| Formula | Symmetry | System | Theory | Remark | Theoretical band gap [eV] | experimental value |
|---|---|---|---|---|---|---|
| C$_{2}$H$_{6}$S$_{2}$ | P2$_{1}$2$_{1}$2$_{1}$ | - | mBEEF | - | 4.7 | - |
| Mn$_{2}$Pd$_{3}$Fe$_{3}$ | Pmmm | - | DFT (LDA) | not the ground state | 0.0 | - |
| B$_{6}$As$_{5}$Sb | Pm | -3% equibiaxial strain in (100), other strain components zero | TASK | - | 0.9 | - |
| Cs2MoOCl5 | I4mm | - | hybrid DFT (HSE06) | - | 2.7 | - |
| Zn2TeSO8 | P-4m2 | - | hybrid DFT (HSE06) | - | 4.5 | - |
| cadmium difluoride (CdF$_{2}$) | Pnma | in the CaF$_{2}$ lattice | GW (G0W0 from HSE06) | - | 6.1 | unstrained CdF2 (cubic fluorite, Fm-3m): band gap = 8.0 eV |
| Hf2ReS3Se3 | Cm | +0.5% biaxial strain in the (001) plane | r2SCAN+D3(BJ)-ATM | - | 0.0 | - |
| ordered Hf$_{0.75}$Zr$_{0.25}$O$_{2}$ | Amm2 | +3% (001) biaxial strain | GW (G0W0 from HSE06) | - | 6.0 | - |
| Pb$_{3}$Sn$_{3}$STe$_{5}$ | Cm | -2.4% (001) biaxial strain | DFT (r2SCAN) | - | 0.4 | - |
| Ag$_{2}$CuN | C2/m | in the CuAg$_{2}$O lattice | hybrid DFT (HSE06) | - | 0.0 | - |
| BeCd6Se7 | R3 | - | hybrid DFT (HSE06) | - | 1.8 | - |
| Ag$_{2}$BaGe$_{2}$ | I4/mmm | - | DFT (r2SCAN) | - | 0.0 | - |
| ordered La$_{2}$Co$_{2}$Al$_{0.5}$Ga$_{0.5}$ | C2 | in the La$_{4}$Ru$_{4}$AlGa lattice | hybrid DFT (HSE06) | - | 0.0 | - |
| ScGe$_{3}$O$_{6}$H$_{3}$ | R3m | - | HSEsol | - | 2.9 | - |
| ordered ScHf$_{0.5}$Zr$_{1.5}$Al$_{3}$ | C2 | - | hybrid DFT (HSE06) | - | 0.0 | - |
| Sn$_{2}$Pb$_{2}$MgSe$_{5}$ | R3m | in the MgPb$_{2}$Sn$_{2}$S$_{5}$ lattice | mBEEF | - | 0.0 | - |